Simulation summary

| Crystal | Space group | Theory | net spin moment [μB per atom] |
|---|---|---|---|
| cubic Cu3Ru4O12 (copper ruthenium oxide) | Im-3 | DFT-r2SCAN | 0.4 |
| Ca2GeO4 | Imma | DFT-r2SCAN | 0.0 |